Simulation summary

Formula & Case & Theory & Remark & Result \\
\hline
the reaction NiCl2* → NiCl* + Cl* on Ni-terminated δ-Ni2Si(100) (axes b < a < c) precovered with 5.7 Cl per nm² & 1.05 nm² cell & rev-vdW-DF2 & the saddle has no imaginary mode on a rigid slab & stretched Ni-Cl bond length in the TS geometry (bond breaking) 3.91 angstrom; q_Bader(ads) at the TS -0.74 e; ZPE(TS) − ZPE(reactant state) -0.01 eV \\
Al(C2H5)3* + NiCl2* -> Al(C2H5)3Cl* + NiCl* on Al-terminated Ni2Al3 (10-11) & - & rev-vdW-DF2 & a reactant or product has no intact minimum; further bonds break past the saddle & stretched Ni-Cl bond length in the TS geometry (bond breaking) 3.00 angstrom; Al-Cl bond length in the transition state (forming bond) 3.99 angstrom; imaginary frequency of the transition state (magnitude, rigid slab) 59 cm^-1; q_Bader(ads) at the TS -3.29 e \\